Computed values

Calculations on gaseous SeMe(iPr) (name: isopropyl(methyl)selenium) with ωB97M-V//ωB97X-D3(BJ) (remark: the ion is at best metastable) yield a Se(4p) character of the attached electron's orbital after anion fragmentation of 90 %, a C(2p) character of the attached electron's orbital after anion fragmentation of 4 % and an RMS orbital radius r_rms of the additional electron in the fragmented negative ion of 1.8 Å.